r2SCAN+rVV10 gives single layer SnSiSe2 of SnS type (upper: Si and Se, lower: Sn and Se) (lowest form kept from a search in a 2×2 cell, on the polar form's lattice, space group P1) (remark: not checked against measurements; only roughly relaxed, and may have returned to the polar or another known form) an absolute value of the vacuum-level step across it of 0.58 V and a vertical distance between the topmost and bottommost atoms of 3.45 Å.